At the DFT-r2SCAN level, Pb substituting for Sc in YScIn2N4 (P2/m) (1 in 4) shows a substitution energy of 6.5 eV.
At the DFT (LDA) level, a P atom occupying a Te lattice site (site 1 of 2) in Sc$_{4}$AsTe$_{3}$ (I4/mmm, #139) (1 of 12 replaced) (remark: doubtful: it includes the strain energy of another functional's geometry) shows a substitution energy of -0.7 eV.
According to DFT-PBEsol, a Cd atom occupying an Al lattice site in Mg$_{2}$AgAlTe$_{4}$ (I$\bar{4}$2m, #121) (1 of 5 replaced) has a substitution energy of 1.1 eV.
At the DFT-PBEsol level, Hf substituting for Nb in NbIr (P4/mmm) (1 in 16) shows a substitution energy of -0.5 eV.